Simulation summary

a free-standing (010) film of 8 cation layers cut from polar orthorhombic (Pca21) HfO2, polar axis c, in-plane lattice relaxed, with areas as cut, bare by r2SCAN+rVV10 (remark: not checked against measurements) => mean cation Bader charge QB in cation layer 1 from the surface, averaged over the upper and lower faces 2.57 e, mean cation Bader charge QB in cation layer 2 from the surface, averaged over the upper and lower faces 2.65 e, mean cation Bader charge QB in cation layer 3 from the surface, averaged over the upper and lower faces 2.66 e, mean cation Bader charge QB in cation layer 4 from the surface, averaged over the upper and lower faces 2.66 e
substrate-free ZrO2 film with a thickness of 5 cation layers, cut parallel to the (011) plane of the polar Pca21 crystal, bare slab, polar direction along c by r2SCAN+rVV10 (remark: not checked against measurements; it may have no barrier to the lower form; only metastable) => cation Bader charge averaged over cation layer 1 (layer 1 at the positive polar face) 2.59 e, cation Bader charge averaged over cation layer 2 (layer 1 at the positive polar face) 2.67 e, cation Bader charge averaged over cation layer 3 (layer 1 at the positive polar face) 2.66 e, cation Bader charge averaged over cation layer 4 (layer 1 at the positive polar face) 2.66 e, cation Bader charge averaged over cation layer 5 (layer 1 at the positive polar face) 2.62 e
a free-standing (101) film of 5 cation layers cut from tetragonal (P42/nmc) Hf0.5Zr0.5O2, indexed on a 3.6 × 3.6 × 5.2 Å cell, Hf and Zr in alternate planes, with 1 × (O added as a peroxide) on each face per 45 Å² cell by r2SCAN+rVV10 (remark: not checked against measurements) => mean cation Bader charge QB in cation layer 1 from the surface, averaged over the upper and lower faces 2.67 e, mean cation Bader charge QB in cation layer 2 from the surface, averaged over the upper and lower faces 2.69 e, mean cation Bader charge QB in cation layer 3 from the surface, averaged over the upper and lower faces 2.69 e